Calculated properties

When an α-In2Se3-type monolayer of Ga2S3 (at +1% biaxial strain, relaxed from a polar start, fourfold metal below and sixfold above) is calculated with r²SCAN+rVV10 (remark: not checked against measurements), the computed band gap is 2.17 eV.

When an O atom (bonded to 3 In; 3.48 Å from the defect) at an O vacancy (charge +2; the missing O was bonded to 2 In, 1 Ga and 1 Zn; nearest metals Ga at 2.1 Å, In at 2.4 Å, In at 2.5 Å, Zn at 2.7 Å and In at 3.0 Å) in amorphous indium gallium zinc oxide with an atomic ratio of In:Ga:Zn = 4:2:3 is calculated with LAK on r²SCAN geometries (remark: such values missed their lab check; a learned potential made the glass), the NQCC C_Q for ¹⁷O is 5.17 MHz.

We ran r²SCAN+rVV10 on Ru substitutional at the Mo site of freestanding single-layer 2H-MoTe2 (remark: a lower bound, as the guest's own compounds aren't counted; not checked against measurements) and found that its defect formation energy in the neutral charge state, Mo-rich limit, hcp Ru reference is 1.16 eV and its defect formation energy in the neutral charge state, Te-rich limit, hcp Ru reference is 0.49 eV.

When the reaction HBr(g) → Br(surface) + 1/2 H2(g) on NiAl(110) + 13.0 Br/nm² (adsorbed on the bare surface) (0.92 nm^2 surface supercell) is calculated with r²SCAN+rVV10 (remark: this method missed its lab check; a rebuilt layer, which a real surface needn't reach), the ΔEr averaged over coverage from 0 to this value is -1.12 eV.

When non-polar orthorhombic HfO2 (space group Pbcn) doped with 6.25 cat.% Dy and charge-balanced by oxygen vacancies on 1.56% of oxygen sites (fully relaxed Hf30Dy2O63 supercell, one special quasi-random structure) is calculated with HSE06 on r²SCAN+rVV10 geometries (remark: not checked against measurements; 4f levels left out), the computed band gap (counting any defect levels) is 5.00 eV.

We ran transition-state theory on rev-vdW-DF2//r²SCAN+rVV10 on the reaction Mo(PhEt)2 → C16H19Mo* + H* (by C-H scission; Mo(PhEt)2 = bis(ethylbenzene)molybdenum) at a full inhibitor layer of trimethoxy(propyl)silane (bound by Si(nPr)(OMe)3 → SiC5H13O2* + CH2O* + ½ H2; 2.0 per nm²) on bare W(110) (1.48 nm² cell, gas at 10 Pa) (remark: not checked against measurements; the inhibitors move aside, over an unknown barrier; with estimated vibrations) and found that its kB T² d ln k/dT for the reaction from the adsorbed state at 250 °C is 2.03 eV, its log10 of the rate constant from the adsorbed state in s⁻¹ at 250 °C is -7.9, its log10(k_−1/s⁻¹) for the reverse step at 250 °C is 7.6 and its log10 of the reaction probability at 250 °C is -20.1.

When Al_Ti-V_Ti pair in titanium trialuminide in I4/mmm, tetragonal (D0₂₂ phase) is calculated with RPBE (remark: not checked against measurements), the Eb for Ti vacancy and Al on Ti's site (> 0 is attractive) is 0.09 eV.

When titanium tin carbide MAX phase (r2SCAN-relaxed structure) is calculated with r²SCAN + SOC + Boltzmann transport with a constant mean free path (remark: not checked against measurements), the [ρ(B) − ρ(0)]/ρ(0) (orbital, B ⊥ J, mean of three axes, Bλ = 100 T nm) is 1.6 %, the [ρ(B) − ρ(0)]/ρ(0) (orbital, B ⊥ J, mean of three axes, Bλ = 1000 T nm) is 41 %, the ordinary (orbital) longitudinal magnetoresistance averaged over three axes at a field–mean-free-path product of 100 T nm is 0.23 % and the ordinary (orbital) longitudinal magnetoresistance averaged over three axes at a field–mean-free-path product of 1000 T nm is 5.4 %.

When an O atom (bonded to 3 In and 1 Zn; 3.94 Å from the defect) at an O vacancy (charge 0; the missing O was bonded to 3 In; nearest metals In at 1.8 Å, In at 1.9 Å, In at 2.5 Å, In at 3.2 Å and Zn at 3.5 Å) in amorphous In-Ga-Zn oxide (In:Ga:Zn = 2:1:2) is calculated with DFT (r2SCAN) (remark: such values missed their lab check; a learned potential made the glass), the NQCC C_Q for ¹⁷O is -2.50 MHz and the electric field gradient asymmetry parameter is 0.31.

When P on N's site in ScAl7N8 in Cm (an ordered alloy, on the 2a site with 4 Al neighbours at a mean 1.94 Å, in the growth that favours it most, with chemical potentials relative to the elements of -2.08 eV for P and -3.05 eV for N) is calculated with r²SCAN with HSE06 band edges (remark: an unsure finite-size correction; the host itself is unstable; the chemical potentials are unsure; not checked against measurements), the formation energy in the +6 charge state with the Fermi level at the valence band maximum is -2.29 eV.

When a Zn atom (bonded to 4 O; 2.39 Å from the defect) at interstitial H (charge +1; as a hydroxyl; nearest metals Zn at 2.4 Å, Ga at 2.5 Å, Ga at 2.6 Å, In at 2.8 Å and In at 3.0 Å) in reduced-density amorphous InGaZnO4 (ρ = 4.75 g cm⁻³) is calculated with DFT (r2SCAN) (remark: not checked against measurements; a learned potential made the glass; includes a lasting rearrangement of the glass; without the cell's charged background, about 0.2 eV higher per unit of positive charge; with the core hole its sign may differ), the Zn 1s BE shift (initial state only) vs. mean Zn BE of the defect-free film is 0.43 eV and the initial-state ΔBE(Zn 1s) vs. the same atom without the defect is 0.50 eV.

When gaseous Co(CO)2(NO) is calculated with ωB97X-D3(BJ) (remark: spin-contaminated), the total dipole moment is 2.13 D.

We ran a collision-limit estimate on ωB97M(2)//PBE0-D3(BJ) on the gas-phase reaction Ga(allyl)3 → Ga(allyl)2 + allyl (remark: not checked against measurements) and found that its log10(k∞,max/s⁻¹) at 200 °C is -8.3, its log10(k∞,max/s⁻¹) at 300 °C is -3.5 and its log10(k∞,max/s⁻¹) at 400 °C is -0.1.

When a C atom (bonded to 3 H and Pt; C-Pt 2.10 Å) of intact adsorbed Pt(MeCp)Me3 on bare Si(100), with buckled dimers (p(2×2)) (coverage 0.85 per nm²) is calculated with r²SCAN ΔSCF on r²SCAN+rVV10 geometries (remark: not checked against measurements; partly dissociated, with a bond stretched by over 18%; at best metastable, as a reacted form is lower), the initial-state part of the C 1s shift (relative to C bonded to 3 H and Pt in gaseous Pt(MeCp)Me3) is 0.58 eV.

When a free-standing (110) film of 4 cation layers cut from tetragonal (P42/nmc) HfO2 (indexed on a 3.6 × 3.6 × 5.2 Å cell, with 2 × (O replaced by 2 F) on each face per 26 Å² cell) is calculated with LDA on r²SCAN+rVV10 geometries (remark: not checked against measurements; the film left that phase as it relaxed, and what it became depends on the search; the bare film was held to its symmetry), the ΔE_rxn per O exchanged for 2 F (clean-slab reference, HF consumed, H2O formed, negative if favored) is -3.389 eV.

We ran transition-state theory on optB88-vdW//r²SCAN+rVV10 on the reaction [C2H3O2]* + HfCl4 → Cl* + [C2H3O2]HfCl3* at a full inhibitor layer of acetic acid (bound by AcOH + OH* → C2H3O2* + H2O; 3.9 per nm²), less one molecule per cell, on amorphous Ta2O5 surface with an OH density of 4.7 nm⁻² (in-plane cell area 1.27 nm², pressure of the gas 10 Pa) (remark: not checked against measurements; from a constrained structure, not a true saddle; in the adsorbed product the ligand only bridges to the surface; one patch of a glass that a learned potential made; the product can fall back, so it assumes a further step that takes 1 s; the slab has a lower form; with estimated vibrations) and found that its common logarithm of the net per-site reaction rate in s⁻¹ at 150 °C, competition from other reactions ignored is -0.5, its common logarithm of the net per-site reaction rate in s⁻¹ at 250 °C, competition from other reactions ignored is -0.4 and its common logarithm of the net per-site reaction rate in s⁻¹ at 350 °C, competition from other reactions ignored is -0.4.

We ran LAK on r²SCAN geometries on InGaZnO4 (R3m) with Ge on 6.25% of the Zn sites (7.7×10²⁰ cm⁻³) (crystal with Ga and Zn in separate layers, periodic array of neutral dopants, at the undoped r2SCAN lattice, no spin-orbit coupling) (remark: the same calculation in HSE06 missed its lab check) and found that its computed doping-induced band gap change between the host-like band edges is -0.027 eV.

We ran RPBE//rev-vdW-DF2 on the reaction Co(NO)* → Co* + NO* on Si-terminated CoSi2(111) precovered with 2.7 Co per nm² (cell cross-section 1.12 nm^2) (remark: this method puts whole depositions too far uphill; the program warned about an electronic state) and found that its reaction energy at infinite separation of the adsorbed species is -0.08 eV.

When the aqueous cleavage of the Ge-Si bond of Ge(OSiH3)(SiH3)2-SiH3 (a cluster model of SiGe under its native oxide) by HF (1 M etchant, +3 explicit H2O, direct reaction, no adduct formed) is calculated with B3LYP-D4/C-PCM (remark: this method missed its lab check; ωB97M-V's barriers for Ge and SiGe are far above those from measured etch rates), the Gibbs free energy increase at 25 °C between the two points that define the ωB97M-V barrier is 165.4 kJ mol⁻¹.

When interstitial N at the coincidence interface of Pnma NiSi(010) with Ta-terminated WC-type TaN(0001) (one solute per 1.42 nm² of interface, lattice-matched at 5:19 surface cells with a 7.4° twist, mismatch strain of 3.5% and -3% taken up by TaN) is calculated with DFT (PBEsol) (remark: not checked against measurements; an idealized interface, with no sites tried inside the TaN), the E_seg,min (bulk interstitial reference in NiSi, negative = bound) is -2.83 eV.

We ran DFT (r2SCAN) on an In atom (bonded to 5 O and 1 H; to 6 O without the defect; 2.27 Å from the defect) at interstitial H (charge -1; as H on metal; nearest metals Ga at 1.5 Å, In at 2.3 Å, In at 2.5 Å, In at 3.3 Å and Ga at 3.4 Å) in amorphous oxide of In and Ga in the atomic ratio 3:1 (remark: such values missed their lab check, which had only other elements; a learned potential made the glass; usually not the lowest form at this charge; includes a lasting rearrangement of the glass) and found that its ¹¹⁵In C_Q is 272 MHz and its electric field gradient asymmetry parameter is 0.53.

We ran r²SCAN + Boltzmann transport with a constant mean free path on VCoB3 in Cmcm, orthorhombic (after r2SCAN structural relaxation, unit cell with c < a < b) (remark: not checked against measurements) and found that its [ρ(B) − ρ(0)]/ρ(0) (orbital, B ⊥ J, mean of three axes, Bλ = 100 T nm) is 0.96 %, its [ρ(B) − ρ(0)]/ρ(0) (orbital, B ⊥ J, mean of three axes, Bλ = 1000 T nm) is 31 %, its ordinary (orbital) longitudinal magnetoresistance averaged over three axes at a field–mean-free-path product of 100 T nm is 0.43 % and its ordinary (orbital) longitudinal magnetoresistance averaged over three axes at a field–mean-free-path product of 1000 T nm is 11 %.

We ran DFT (r2SCAN) on As substituting for Si at the coincidence interface of C54 TiSi2(001) with Si-terminated 3C-SiC(111) (one solute atom in 0.59 nm², cells matched 3:7 at the surfaces, in-plane twist 10.7°, SiC strains 1.6% and 1%, abc setting ordered shortest to longest) (remark: this method missed its lab check; an idealized interface, with no sites tried inside the SiC; includes a transfer of charge that parted faces wouldn't have) and found that its solute-induced change in the work of separation per solute atom in the Rice-Wang model, solute on the SiC side after fracture (negative = embrittling) is -0.42 eV and its change in work of separation per unit area, solute on the SiC fracture surface is -0.11 J m⁻².

We ran a collision-limit estimate on r²SCAN-D4//PBE0-D3(BJ) on the gas-phase reaction AlMe2Cl(thf) → AlMe2Cl + THF (thf: tetrahydrofuran) (remark: not checked against measurements) and found that its log10(k∞,max/s⁻¹) at 200 °C is 6.4, its log10(k∞,max/s⁻¹) at 300 °C is 8.5 and its log10(k∞,max/s⁻¹) at 400 °C is 10.0.

We ran r²SCAN molecular dynamics on the Si primary knock-on atom (PKA) in ordered Si0.5Ge0.5 in F-43m, cubic ([-1 -0.72 0.65] recoil in a 144-atom cell at 0 K, 4-fold Ge coordination, launched 11° from the vector to a bonded neighbour, initial line of flight passing 0.5 Å from the Ge atom 2.4 Å ahead) (remark: not checked against measurements; from the kinematics of one head-on collision with a free atom) and found that its threshold H ion energy for any lasting displacement damage is 147 eV, its threshold He ion energy for any lasting displacement damage is 45.1 eV, its threshold B ion energy for any lasting displacement damage is 24.5 eV, its threshold F ion energy for any lasting displacement damage is 20.5 eV, its threshold Ar ion energy for any lasting displacement damage is 20.3 eV and its threshold As ion energy for any lasting displacement damage is 24.8 eV.

When Ta(NtBu)(NEt2)3 adsorbed on bare anatase TiO2(101) (intact molecule, surface coverage 0.52 nm^-2) is calculated with ωB97M-V//r²SCAN+rVV10 (remark: not checked against measurements), the ΔE_ads (negative means binding) is -1.82 eV.

We ran r²SCAN+rVV10 on one CO molecule in amorphous SiOCN with 11 at.% H (Si40O40N18C10H14 model) (remark: not checked against measurements; the glass is a bond-switching model; for the intact gas, which may also react with the glass) and found that its E(host + gas) − E(host) − E(free gas) at the most stable site (median of 5 cells) is -0.36 eV and its solution energy E_sol including ZPE at the lowest-energy site (vs. the free gas, negative = bound, median of 5 cells) is -0.33 eV.

When the fourth transition state in the aqueous cleavage of the Si-O bond of Si(OH)3-OSiH3 (a cluster model of SiO2) by water (3 further explicit waters, in pure water, associative path; at this point: Si-O breaks) is calculated with ωB97M-V/SMD//B3LYP-D4, the WBI(Si–O_leaving) is 0.20, the q_IAO(central Si) is 1.91 e and the intrinsic atomic orbital (IAO) charge of the departing oxygen is -0.87 e.

We ran HISS + transition-state theory with a kT/h prefactor on an O vacancy near the interface of Si4O5N2 on Si(001) (1.9 Å into the amorphous Si4O5N2 from interface 1, total charge 0, reaction: among the atoms of Si-Si + H2O, a step that breaks Si-Si and O-H and forms Si-H and Si-H) (remark: one path at one site in one model; a more direct path may be much lower; not checked against measurements) and found that its log₁₀ of the forward reaction rate (s⁻¹) including zero-point energy at 125 °C is 1.0, its log₁₀ of the forward reaction rate (s⁻¹) including zero-point energy at 400 °C is 6.1, its log10 kr (s⁻¹, ZPE-corrected, T = 125 °C) is 3.0 and its log10 kr (s⁻¹, ZPE-corrected, T = 400 °C) is 7.3.

When a C atom (bonded to 2 H and 2 C; 3.7 Å above the adsorbate-free surface's top heavy atom; one of 3 alike) of intact adsorbed HexSH on bare Ru(0001) (coverage 0.99 per nm²) is calculated with PBEsol ΔSCF on r²SCAN+rVV10 geometries (remark: its lab check passed, but had no case like this; at best metastable, as a reacted form is lower), the C 1s core-level binding energy relative to EF (calibrated against one experimental peak) is 284.37 eV.

We ran CCSD(T) with measured sublimation enthalpies and rev-vdW-DF2's formation energy of the solid on the reaction Ta(CH3O)5(g) + Si2Cl6(g) → TaSi2(s) + 5 CO(g) + 9/2 H2(g) + 6 HCl(g) and found that its ΔH_rxn(298 K) is 11.38 eV.

When the etch step (*N)2(*NH)SiF + H2(g) → (*N)2SiHF···*NH2 (H2 adding across the Si-N back bond (to *NH)) on β-Si3N4(0001) passivated by 6.0 NH2 and 6.0 NH per nm² (1.50 nm^2 surface supercell) is calculated with HSE06-D3(BJ)//r²SCAN+rVV10 (remark: not checked against measurements), the E_ads before reaction (negative = bound) is -0.06 eV and the energy of reaction, separated reactants to product is 1.65 eV.